DFT results

With LAK on r2SCAN geometries, we obtain for an In atom (bonded to 6 O at 2.11 to 2.31 Å) in low-density a-InGaZnO₄ model with ρ = 5.53 g·cm⁻³ (no defects, quench #3) (remark: such values missed their lab check, which had only other elements; a learned potential made the glass) a QCC C_Q for In-115 of 129 MHz.